Calculated properties

| Formula | Symmetry | Case | Method | Result |
|---|---|---|---|---|
| Mg5VRh6 | Cmmm | - | r2SCAN | energy of formation -0.55 eV per atom |
| HfTiN2 | P-3m1 | (10-10) surface, 6.2 Å film | LDA | work function 3.86 eV |